At the r²SCAN+U level, F9 K3 Mn2 Zn1 in P-3m1 shows an average QTAIM charge of K of 0.90 e, an average QTAIM charge of Zn of 1.51 e, an average QTAIM charge of Mn of 1.64 e and an average QTAIM charge of F of -0.83 e.

According to r2SCAN, H1 In1 Th1 in Cmcm has a DOS at EF of 0.30 per eV per atom.

According to r²SCAN+U, Fe4 Ni1 O8 Zn1 in R3m has a slope of Eg versus pressure of -18.5 meV/GPa, a calculated volumetric deformation potential of the energy gap of 3.40 eV, a calculated slope of the minimum direct gap vs. ln(V/V0) of 1.70 eV, a fractional change in magnetic moment per fractional change in volume of 0.06 and a bulk modulus of 184 GPa.

According to HSE06, F2 O6 P2 Zr1 in P-3m1 has a calculated electronic band gap of 6.00 eV.

According to r2SCAN, Ag2 Au1 F1 in R3m has a V/N of 15.4 Å³ per atom.

According to r2SCAN, F4 Ga1 Na1 in Pbcn has a NN Ga–F separation of 1.82 angstrom and a NN Na–F separation of 2.20 angstrom.

At the r2SCAN level, In2 Pt1 Rh3 Y2 in P3m1 shows an interband contribution to ε2 at 3 eV of 11 and an interband contribution to ε2 at 5 eV of 6.9.

At the r²SCAN+rVV10 level, K4 Pu3 Se8 Ti1 in R-3m shows an average Bader volume of K of 21.4 Å3, an average Bader volume of Pu of 21.6 Å3, an average Bader volume of Ti of 11.8 Å3 and an average Bader volume of Se of 36.9 Å3.

At the r²SCAN shifted to the HSE06 gap level, strontium metasilicate in P212121 shows a refractive index for 589 nm light polarised parallel to the a-axis of 1.65, a nb(589 nm) of 1.65 and a RI at 589 nm (along c) of 1.66. Measurements on SrSiO3 (C2/c) find a refractive index of 1.637 (at 589 nm, along c). Measurements on SrSiO3 (hexagonal SrSiO3) find a refractive index of 1.606 (single crystal, at 486.1 nm, in the basal plane).

According to r2SCAN, Ba3NdRu2O9 in P63/m has an elastic stiffness C11 of 195 GPa, an elastic stiffness C12 of 80.6 GPa, an elastic stiffness C13 of 96.7 GPa, an elastic stiffness C33 of 167 GPa and an elastic stiffness C44 of 38.8 GPa.

According to r²SCAN+rVV10, Sr8AsP3Cl4 in R-3m has an arsenic electric field gradient (Vzz) of 4.76 ×10²¹ V/m², a ηQ(As) of 0.00, a magnitude of e²qQ/h at the As site of 35.8 MHz, an As NQR frequency ν_NQR (highest line) of 17.9 MHz, a phosphorus electric field gradient (Vzz) of 2.00 ×10²¹ V/m² and a ηQ(P) of 0.13.

According to r2SCAN, Ni1 Si1 W1 in Pnma has a mean imaginary part of the interband dielectric function from 800 to 2500 nm of 38.

According to r2SCAN, Ca4 In3 in R-3 has a formation energy of -0.51 eV per atom.

According to r2SCAN, Co5 Ni4 in I4/mmm has a real permittivity ε′ at 633 nm of -9.7 and an imaginary part of the dielectric function at 633 nm of 20.

At the r²SCAN+rVV10 level, Ca1 Cl2 I1 Rb1 in P4/mmm shows an in-plane (ab) hole effective mass of 3.8 m0 and a hole mass parallel to the c-axis of 0.95 m0.

According to r2SCAN, Li5 S8 Zr3 in R-3m has a zirconium electric field gradient (Vzz) of 3.73 ×10²¹ V/m², a ηQ(Zr) of 0.07, a magnitude of e²qQ/h at the Zr site of 15.9 MHz and a Zr NQR frequency ν_NQR (highest line) of 4.76 MHz.

At the r²SCAN+U level, Na3 O12 S3 V1 in P-1 shows a modulus of rigidity (G) of 22.7 GPa, a modulus of elasticity in tension of 58.1 GPa, a ν of 0.28, a ρ of 2.88 g cm⁻³, a bulk modulus of 42.7 GPa and an AU of 0.61.

At the r²SCAN+U level, Cu1 K1 Na1 O7 P2 in P21/c shows an E_hull of 0.0 meV atom⁻¹ and a ρ of 3.02 g cm⁻³.

At the HSE06 level, Au4 Ba1 Sr1 in Immm shows a calculated electronic band gap of 0.00 eV.

According to GW (G₀W₀@r²SCAN), P1 Ru1 Se1 in P21/c has a calculated electronic band gap of 0.64 eV.

According to r²SCAN+rVV10, Ag2 Mg1 Si1 Te4 in I-42m has a bulk modulus B0 of 46 GPa.

At the r2SCAN level, Ag1 Pd4 Pt15 in P4/mmm shows an average QTAIM charge of Pd of 0.19 e, an average QTAIM charge of Pt of -0.07 e and an average QTAIM charge of Ag of 0.34 e.

At the r2SCAN level, Ga2 Ir1 Ni1 in P4/mmm shows a modulus of rigidity (G) of 61.4 GPa, a modulus of elasticity in tension of 167 GPa, a ν of 0.36, a ρ of 12.5 g cm⁻³, a bulk modulus of 204 GPa and an AU of 2.0.

According to r2SCAN, Ag1 Zn14 Zr1 in Amm2 has an unscreened plasma energy of the conduction electrons of 4.74 eV, a minimum unscreened plasma energy over polarizations of 4.22 eV, an energy of the lowest plasmon mode of 12.88 eV, a negative of the ratio of the real to the imaginary part of the permittivity at 633 nm of 0.39, an αs (opaque sample) of 27 % and a light transmittance τv of a 10 nm layer of 12 %.